At the optB88-vdW//r2SCAN+rVV10 level, the reaction MoCl4* + H2 → MoHCl3* + HCl on methyl-modified amorphous SiO2 (SiOCH surrogate, 2.8 Si-CH3 and 1.4 OH groups/nm²) with O-H* converted to O-MoCl4* by MoCl5 through HCl elimination (A = 1.45 nm² per cell) (remark: not checked against measurements; from a constrained structure, not a true saddle; one patch of a glass that a learned potential made; the reference surface relaxed to a lower form; the slab may have a lower form) shows an activation barrier (from the adsorbed state) of 0.84 eV and a transition-state energy (relative to the separated reactants) of 0.79 eV. At the rev-vdW-DF2//r2SCAN+rVV10 level, the reaction Cl* + H* → HCl(g) (recombinative desorption) at two neighbouring rebonded atoms at a step's foot (Ge-Cl and Ge-H) on otherwise clean, 2×1-reconstructed (001) face of silicon with rebonded steps of type SB (A = 4.73 nm² per surface cell) (remark: r2SCAN+rVV10 missed its lab check on barriers; a structure isn't fully relaxed; no saddle was found; the steps were kept buckled, though a level form with spins is lower in some methods) shows an activation barrier of 1.79 eV. At the r2SCAN+rVV10 level, the reaction PH3(g) + H* → PH2* + H2(g) (exchange with a surface group; the two bonds swap partners) at a surface Si atom on H-covered Si(001)-2×1, strained by −1.5% in its plane (A = 2.29 nm² per surface cell) (remark: not checked against measurements) shows an activation barrier (from the adsorbed state) of 2.10 eV, a transition-state energy (relative to the separated reactants) of 1.92 eV, a reverse barrier (from the adsorbed products) of 2.22 eV and an overall barrier (largest rise from any state to a later one, desorption included) of 2.10 eV. According to HSE06-D3(BJ)//r2SCAN+rVV10, the reaction H2O(g) → OH* + H* (dissociative adsorption) at the two atoms of one dimer (bare Ge and bare Ge) on otherwise H-covered Ge(001)-2×1 (2.56 nm² cell) (remark: r2SCAN+rVV10 missed its lab check on barriers) has an activation barrier (from the adsorbed state) of 0.81 eV, a transition-state energy (relative to the separated reactants) of 0.27 eV and a reverse barrier of 1.55 eV. At the HSE06-D3(BJ)//r2SCAN+rVV10 level, the reaction SiMe2(tBu)(NMe2) → SiMe2(tBu)* + NMe2* (SiMe2(tBu)(NMe2) = (tert-butyl)(dimethylamino)dimethylsilane) on amorphous Al2O3 with 7.2 OH per nm² (1.11 nm² cell) (remark: r2SCAN+rVV10 missed its lab check on barriers; a lower path may exist; one patch of a glass that a learned potential made; other bonds change too; the slab has a lower form) shows an activation barrier (from the adsorbed state) of 2.25 eV and a transition-state energy (relative to the separated reactants) of 1.09 eV. According to r2SCAN+rVV10, the reaction Ru(chd)(CO)3 → Ru(chd)(CO)2* + CO (Ru(chd)(CO)3 = tricarbonyl(1,3-cyclohexadiene)ruthenium) on amorphous HfO2 surface bearing 6.7 OH groups per nm² (A = 1.19 nm² per cell) (remark: this method missed its lab check on barriers; one patch of a glass that a learned potential made) has an activation barrier (from the adsorbed state) of 1.44 eV and a transition-state energy (relative to the separated reactants) of 0.39 eV. According to r2SCAN+rVV10, the reaction MoCl5 → MoCl4* + Cl* on pristine Ru(0001) (A = 1.01 nm² per cell) (remark: this method missed its lab check on barriers) has an activation barrier (from the adsorbed state) of 0.14 eV and a transition-state energy (relative to the separated reactants) of -5.82 eV. According to r2SCAN+rVV10, the etch step (*N)3Si(NH2) + H2O(g) → (*N)2Si(NH2)(OH) + *NH (H2O breaking the Si-N back bond) on amorphous Si3N4 functionalized with NH2 (4.3/nm²) and NH (4.3/nm²) (Si site, reactant r(Si-N) = 1.73, 1.73, 1.79, 1.79 Å, rupture of the 1.79 Å bond, A_cell = 1.16 nm²) (remark: this method missed its lab check on barriers; its edge-sharing tetrahedra may be unusually reactive; one patch of a glass that a learned potential made; one site of one small amorphous model; the surface is metastable, as it has a lower form) has an activation barrier (from the adsorbed state) of 0.91 eV, a transition-state energy (relative to the separated reactants) of 0.17 eV and a reverse barrier of 1.72 eV.